TlSnBi (P3m1); DFT-LDA; electronic DOS in a window of about ±0.4 eV centered on the Fermi energy 0.486 states/eV per atom
TaMoIrRh (Pmmm); HSE12; electronic DOS in a window of about ±0.4 eV centered on the Fermi energy 0.506 states/eV per atom